First-principles data

Crystal	Space group	Case	Method	Remark	Result
ZrSi2	Cmcm	Sb migration by the vacancy mechanism, on Si's site, paired with a vacancy of Si, axes c < a < b	PBEsol on r²SCAN geometries	not checked against measurements; activation energies built on it missed their lab check	migration energy in the (010) plane 0.93 eV; E_m (3D), upper bound 2.40 eV; highest saddle-point energy for solute jumps, relative to the most stable solute–vacancy pair 0.65 eV
Ti2AlC	P63/mmc	La migration by the vacancy mechanism, on Al's site, paired with a vacancy of Al	PBEsol on r²SCAN geometries	not checked against measurements; activation energies built on it missed their lab check	migration energy in the (001) plane 0.66 eV; highest saddle-point energy for solute jumps, relative to the most stable solute–vacancy pair 0.14 eV
PtAl2	Fm-3m	Ag migration by the vacancy mechanism, on Al's site, paired with a vacancy of Al	RPBE on r²SCAN geometries	not checked against measurements; activation energies built on it missed their lab check	migration energy for three-dimensional diffusion 0.89 eV; highest saddle-point energy for solute jumps, relative to the most stable solute–vacancy pair 0.48 eV
orthorhombic Ni₂Si	No. 62	vacancy-assisted K migration, on Ni's site, paired with a vacancy of Ni, axes b < a < c	RPBE on r²SCAN geometries	not checked against measurements; an upper bound; activation energies built on it missed their lab check	activation energy for migration in the [010] direction 1.63 eV; E_m (3D), upper bound 1.69 eV; highest saddle-point energy for solute jumps, relative to the most stable solute–vacancy pair 1.56 eV
cubic ZrC	No. 225	vacancy-assisted Si migration, on C's site, paired with a vacancy of C	HSE06 on r²SCAN geometries	not checked against measurements; a hybrid on so coarse a k-mesh is unreliable in a metal; activation energies built on it missed their lab check	migration energy for three-dimensional diffusion 2.40 eV; highest saddle-point energy for solute jumps, relative to the most stable solute–vacancy pair 2.40 eV
WC	P-6m2	Sn migration by the interstitial mechanism	PBEsol on r²SCAN geometries	not checked against measurements	migration energy in the (001) plane 2.65 eV; solution energy at the highest saddle point, relative to bulk Sn 16.33 eV
cubic BN	No. 216	interstitial Au diffusion, path: the lowest for long-range travel, charge +1	DFT (r2SCAN)	not checked against measurements	migration barrier 3.82 eV; ΔV_m (> 0 if the migration barrier rises under compression) 2.7 Å3; dE_m/dε for in-plane biaxial strain, (001) plane (ε > 0 in tension, min. over orientations) -140 meV/%; maximum ∂E_m/∂ε_biax over orientations, (001) plane, tensile strain positive -65 meV/%; minimum strain derivative of the migration barrier over orientations, uniaxial stress along [110] (tensile strain positive) -291 meV/%; maximum strain derivative of the migration barrier over orientations, uniaxial stress along [110] (tensile strain positive) 225 meV/%
cubic OsAl	No. 221	vacancy-assisted Ta migration, on Al's site, paired with a vacancy of Al	DFT (r2SCAN)	not checked against measurements; activation energies built on it missed their lab check	migration energy for three-dimensional diffusion 5.22 eV; highest saddle-point energy for solute jumps, relative to the most stable solute–vacancy pair 5.22 eV
cubic ZrN	No. 225	interstitial In diffusion	PBEsol on r²SCAN geometries	not checked against measurements	migration energy for three-dimensional diffusion 2.74 eV; solution energy at the highest saddle point, relative to bulk In 14.97 eV; energy cost of the true interstitial over the most stable form, where it replaces a host atom on its site 2.04 eV; direct interstitial hopping barrier (no intermediate substitutional configuration) 0.70 eV
diffusion of the interstitial O along the coincidence interface of tetragonal WSi2(110) with Ti-terminated TiN(111)	-	matched at 4:9 surface cells, rotated by 0.2°, TiN strained by 1.2% and 0.4%	DFT (r2SCAN)	this method missed its lab check; an idealized interface	migration barrier E_m, [1̄11] direction 1.77 eV; in-plane diffusion barrier normal to [1̄11] 1.77 eV; lowest-direction migration energy relative to bulk 0.82 eV; migration barrier in the easiest direction minus the bulk's, plus the segregation energy -3.21 eV
cubic Mo₃Al	No. 223	vacancy-assisted Pt migration, on Mo's site, paired with a vacancy of Mo	PBEsol on r²SCAN geometries	not checked against measurements; an upper bound; activation energies built on it missed their lab check	activation energy for migration in the [010] direction 3.45 eV; E_m (3D), upper bound 3.79 eV; highest saddle-point energy for solute jumps, relative to the most stable solute–vacancy pair 2.78 eV
diffusion of the pair of substitutional W and a vacancy on Si sites along the (011) twin boundary in MnP-type NiSi	-	-	RPBE	not checked against measurements; a path might leave an antisite behind	migration barrier E_m, [100] direction 1.60 eV; migration barrier E_m, [011̄] direction 1.60 eV; lowest-direction migration energy relative to bulk 0.44 eV; migration barrier in the easiest direction minus the bulk's, plus the segregation energy -0.15 eV
tetragonal WSi₂	No. 139	interstitial Os diffusion	PBEsol on r²SCAN geometries	not checked against measurements	migration energy in the (001) plane 2.66 eV; migration energy for three-dimensional diffusion 3.01 eV
NbAl3	I4/mmm	K migration by the vacancy mechanism, on Al's site, paired with a vacancy of Al	RPBE on r²SCAN geometries	not checked against measurements; an upper bound; activation energies built on it missed their lab check	migration energy in the (001) plane 1.74 eV; E_m (3D), upper bound 2.30 eV; highest saddle-point energy for solute jumps, relative to the most stable solute–vacancy pair 1.03 eV
orthorhombic MoN	No. 62	interstitial Ta diffusion, axes b < c < a	optB86b-vdW on r²SCAN geometries	not checked against measurements; the perfect host can distort, which makes this less sure	activation energy for migration in the [100] direction 2.21 eV; migration energy for three-dimensional diffusion 2.61 eV; solution energy at the highest saddle point, relative to bulk Ta 9.17 eV; energy cost of the true interstitial over the most stable form, where it replaces a host atom on its site 1.74 eV; direct interstitial hopping barrier (no intermediate substitutional configuration) 3.91 eV
diffusion of the pair of substitutional S and a vacancy on Si sites along the coincidence interface of tetragonal MoSi2(110) with N-terminated WC-type TaN(0001)	-	matched at 4:9 surface cells, rotated by 0.1°, TaN strained by 2.8% and 2.5%	DFT-PBEsol	the same calculation in r2SCAN missed its lab check; an idealized interface	migration barrier E_m, [1̄11] direction 2.20 eV; in-plane diffusion barrier normal to [1̄11] 2.20 eV; lowest-direction migration energy relative to bulk 1.08 eV; migration barrier in the easiest direction minus the bulk's, plus the segregation energy -0.11 eV
tetragonal Ta₄N₃	No. 139	interstitial Rh diffusion, vacancy-ordered rock-salt structure	RPBE on r²SCAN geometries	not checked against measurements	migration energy in the (001) plane 2.93 eV; E_m (3D), upper bound 3.91 eV; solution energy at the highest saddle point, relative to bulk Rh 7.35 eV
cubic IrAl	No. 221	vacancy-assisted Cu migration, on Ir's site, paired with a vacancy of Ir	PBEsol on r²SCAN geometries	not checked against measurements; an upper bound; activation energies built on it missed their lab check	migration energy for three-dimensional diffusion 4.43 eV; highest saddle-point energy for solute jumps, relative to the most stable solute–vacancy pair 1.69 eV
cubic Mo₃Si	No. 223	vacancy-assisted Cd migration, on Mo's site, paired with a vacancy of Mo	RPBE on r²SCAN geometries	not checked against measurements; an upper bound; activation energies built on it missed their lab check	activation energy for migration in the [010] direction 3.36 eV; E_m (3D), upper bound 3.71 eV; highest saddle-point energy for solute jumps, relative to the most stable solute–vacancy pair 1.95 eV
diffusion of the interstitial F along the Σ5 (310)[001] symmetric tilt grain boundary in L12 Al3Sc	-	-	DFT (r2SCAN)	not checked against measurements; may depend on the cell's width	migration barrier E_m, [001] direction 0.83 eV; lowest-direction migration energy relative to bulk 0.24 eV; migration barrier in the easiest direction minus the bulk's, plus the segregation energy -1.21 eV
hexagonal NbN	No. 187	interstitial Sb diffusion	RPBE on r²SCAN geometries	not checked against measurements; a lower path may be missing	migration energy in the (001) plane 3.75 eV; E_m (3D), upper bound 4.13 eV; solution energy at the highest saddle point, relative to bulk Sb 16.44 eV; direct interstitial hopping barrier (no intermediate substitutional configuration) 2.46 eV
zircon (ZrSiO₄)	-	interstitial Al diffusion, path: the lowest for long-range travel along one line, charge +3	DFT (r2SCAN)	not checked against measurements	migration barrier 0.49 eV; ΔV_m (> 0 if the migration barrier rises under compression) 2.7 Å3; biaxial strain sensitivity of the activation energy for migration, (001) plane, tension positive -78 meV/%; strain coefficient of the migration energy under uniaxial tension along [100] -37 meV/%
RhSi	Pnma	Cu migration by the interstitial mechanism, axes b < a < c	PBEsol on r²SCAN geometries	not checked against measurements	activation energy for migration in the [010] direction 1.02 eV; migration energy in the (100) plane 1.60 eV; migration energy for three-dimensional diffusion 1.92 eV; solution energy at the highest saddle point, relative to bulk Cu 3.02 eV
hexagonal Ta₂AlC	No. 194	interstitial Pt diffusion	DFT (r2SCAN)	not checked against measurements	migration energy in the (001) plane 0.64 eV; E_m (3D), upper bound 11.20 eV; solution energy at the highest saddle point, relative to bulk Pt 0.43 eV
diffusion of the pair of substitutional S and a vacancy on Ni sites along the coincidence interface of NiAl(110) with two sheets of graphene	-	matched at 9:20 surface cells, rotated by 30°, graphene strained by 0.8% and -1.2%	rev-vdW-DF2	the same calculation in r2SCAN missed its lab check; an idealized interface	migration barrier E_m, [001] direction 1.74 eV
argutite (GeO₂)	-	interstitial He diffusion, path: the lowest for long-range travel along one line, charge 0	DFT (r2SCAN)	not checked against measurements	migration barrier 0.16 eV; ΔV_m (> 0 if the migration barrier rises under compression) 0.5 Å3; biaxial strain sensitivity of the activation energy for migration, (001) plane, tension positive -20 meV/%; strain coefficient of the migration energy under uniaxial tension along [100] -5 meV/%
diffusion of the pair of substitutional Mo and a vacancy on Al sites along the (211) twin boundary in θ-CuAl2	-	-	RPBE	not checked against measurements; a lower path may exist	migration barrier E_m, [011̄] direction 1.32 eV; in-plane diffusion barrier normal to [011̄] 1.32 eV; lowest-direction migration energy relative to bulk 0.12 eV; migration barrier in the easiest direction minus the bulk's, plus the segregation energy -0.66 eV
trigonal Ni₂Al₃	No. 164	vacancy-assisted Ga migration, on Al's site, paired with a vacancy of Al	RPBE on r²SCAN geometries	not checked against measurements; an upper bound; activation energies built on it missed their lab check	migration energy in the (001) plane 0.72 eV; E_m (3D), upper bound 1.01 eV; highest saddle-point energy for solute jumps, relative to the most stable solute–vacancy pair 0.46 eV
wurtzite BeO	No. 186	interstitial S diffusion, path: the lowest for long-range travel along one line, charge +2	DFT (r2SCAN)	not checked against measurements	migration barrier 0.71 eV
cubic NbC	No. 225	vacancy-assisted Ga migration, on C's site, paired with a vacancy of C	optB86b-vdW on r²SCAN geometries	not checked against measurements; activation energies built on it missed their lab check	migration energy for three-dimensional diffusion 2.83 eV; highest saddle-point energy for solute jumps, relative to the most stable solute–vacancy pair 2.83 eV
cubic Ni₃Si	No. 221	vacancy-assisted Al migration, on Ni's site, paired with a vacancy of Ni	PBEsol on r²SCAN geometries	not checked against measurements; an upper bound; activation energies built on it missed their lab check	migration energy for three-dimensional diffusion 1.08 eV; highest saddle-point energy for solute jumps, relative to the most stable solute–vacancy pair 0.75 eV
zinc blende AlAs	-	interstitial Ga diffusion, path: the lowest for long-range travel, charge +1	hybrid DFT (HSE06)	not checked against measurements	migration barrier 1.33 eV; ΔV_m (> 0 if the migration barrier rises under compression) 7.5 Å3; dE_m/dε for in-plane biaxial strain, (001) plane (ε > 0 in tension, min. over orientations) -43 meV/%; maximum ∂E_m/∂ε_biax over orientations, (001) plane, tensile strain positive -25 meV/%; minimum strain derivative of the migration barrier over orientations, uniaxial stress along [110] (tensile strain positive) -87 meV/%; maximum strain derivative of the migration barrier over orientations, uniaxial stress along [110] (tensile strain positive) 45 meV/%